Computed values

r2SCAN meta-GGA run on Ag₃Sc₃TiS₈ (space group R3̄m) finished: mh* (ab plane) = 0.63 m₀, mh* along c = 0.66 m₀